Simulation summary

Formula & Case & Method & Remark & VBM depth below vacuum [eV] \\
\hline
CuF2 & sheet, +2.4% biaxial strain in its plane & HSEsol & - & 9.79 \\
cadmium iodide & nanosheet, +2% biaxial strain in its plane & PBE & - & 6.53 \\
Mo2SSe3 & sheet, +2.25% biaxial strain in its plane & HSE06@PBE & doubtful & 5.50 \\
tungsten disulfide & nanosheet & r2SCAN & - & 5.93 \\
Al$_3$Se$_2$S & nanosheet & HSE06@PBE & - & 6.43 \\
Bi$_2$GaSbTe$_6$ & nanosheet & HSE06 & - & 5.43 \\
W$_3$S$_5$Te & nanosheet, -0.75% biaxial strain in its plane & PBEsol & doubtful & 5.11 \\
indium monoselenide & nanosheet & PBEsol & - & 6.02 \\
AuAlSe$_2$ & nanosheet, +0.75% biaxial strain in its plane & RPBE & doubtful & 5.22 \\
GeSb$_2$S$_2$Te$_2$ & nanosheet, +1.6% biaxial strain in its plane & LDA & doubtful & 6.48 \\
WPCl & nanosheet & PBEsol & doubtful & 6.40 \\
cadmium chloride & nanosheet, -1% biaxial strain in its plane & PW91 & - & 8.06 \\
SnZr$_2$S$_6$ & nanosheet & PBE & - & 6.66 \\
molybdenum diselenide & nanosheet, +2.4% uniaxial strain in its plane, at right angles to a shortest lattice vector, other dimensions held & PBEsol & - & 5.42 \\
TiPt$_2$Se$_3$S$_3$ & nanosheet & HSEsol & doubtful: the step to a band edge, which was taken from another method's bands, may not hold here & 5.70 \\
Mo$_2$SeTe$_3$ & nanosheet, +0.5% uniaxial strain along a shortest lattice vector & WC & doubtful & 5.13 \\
Hf2Zr3S10 & sheet & PBE & - & 6.44 \\
GeBi2Te4 & sheet, +2% uniaxial strain along a shortest lattice vector & r2SCAN & doubtful & 4.78 \\
WSeTe & nanosheet & PBE & doubtful & 4.60 \\
vanadium pentoxide & nanosheet, +1.5% biaxial strain in its plane & PBE & - & 8.69 \\
indium monosulfide & nanosheet, +0.8% uniaxial strain in its plane, at right angles to a shortest lattice vector & LDA & - & 6.56 \\
GeO & sheet & HSEsol & - & 6.30 \\
MoWTe$_4$ & nanosheet, -0.75% biaxial strain in its plane & LDA & - & 5.03 \\
Pt$_2$SSe$_2$Te & nanosheet & PBE+D3(BJ) & doubtful & 5.04 \\
Zr$_3$S$_2$Se$_4$ & nanosheet, on the lattice of Sn3S2Se4 & PBE & doubtful & 5.85 \\
ScTeI & nanosheet & HSE06 & doubtful & 6.22 \\
Ga2Sb4Te9 & sheet & RPBE & - & 4.45 \\
germanium selenide & nanosheet, -1% biaxial strain in its plane & PBE & - & 4.37 \\
Hf$_4$SeS$_7$ & nanosheet & r2SCAN & - & 6.49 \\
SnSSe & nanosheet & r2SCAN & doubtful & 6.71 \\
GeBiInTe$_4$ & nanosheet & LDA & doubtful & 5.26 \\
HfZrS$_4$ & nanosheet, +3% biaxial strain in its plane & HSE06 & - & 7.15 \\